Simulation summary

Within PBE+D3(BJ), Te (P4/mmm) is found to have a crystallographic density Dx of 6.764 g/cc, an avg. NN distance rNN of 3.136 Å, a lattice constant a of 3.160 Å, a lattice parameter c of 3.136 Å and a shortest distance between tellurium and a neighbouring atom of 3.136 Å. Experiment gives Te (trigonal, P3121) a density of 6.2 g/cm³ (298 K).

NaYC₂O₆ (C2) (+1.6% uniaxial strain along [100]) was studied in PBE, where its lattice constant a equals 7.109 Å, its unit cell dimension b equals 5.094 Å, its lattice parameter c equals 7.498 Å, its crystallographic density Dx equals 3.059 g/cc, its avg. NN distance rNN equals 1.509 Å and its minimum first-shell coordination distance d_min of Na equals 2.389 Å.

Within SevenNet-l3i5 (machine-learned potential), TiMoN (P3m1) is found to have an elastic stiffness coefficient c44 of 74.58 GPa, a polycrystalline Poisson's ratio ν (Hill average) of 0.356, a speed of sound (longitudinal, polycrystalline) of 7.360 km/s, a polycrystalline transverse sound velocity of 3.482 km/s and a Debye temperature (elastic) of 508.8 K.

RuCoNiSi₆ (P3m1) was studied in r2SCAN, where its average DOS within approximately ±0.2 eV of the Fermi level equals 0.322 states/eV per atom.

Within MS2, a sheet of SnO (+3% uniaxial strain along a shortest lattice vector, other dimensions held) is found to have an IP of 5.67 eV.

GeSi2O6 (C222) was studied in PBE (remark: doubtful), where its hole effective mass (harmonic mean over directions) equals 2.857 m0.

Within PET-OMAD-S (machine-learned potential), PdPtGe (Pm) (+0.8% biaxial strain in the (010) plane) is found to have a strain-induced change in total energy of 0.400 meV per atom and a mean biaxial stress (tension positive) of 0.583 GPa.

Within PET-MAD-S 1.6 (machine-learned potential), ScSn₂ (Fd-3m) (remark: without LO-TO splitting) is found to have an ω_max(Γ) of 203 cm^-1.

NbTi₂O₆ (C222) was studied in PBEsol, where its E_f equals -2.81 eV/atom.

Within PBEsol, CoCu (P6₃/mmc) is found to have an E_f of 0.16 eV/atom.

ScGaAl₂N₄ (Cm) (-3% uniaxial strain along [010]) was studied in r2SCAN, where its electron band mass equals 0.30 m0.

In₂AlGaO₆ (R3) (+0.75% shear strain between [1-100] and [0001]) was studied in LDA, where its electron band mass equals 0.23 m0.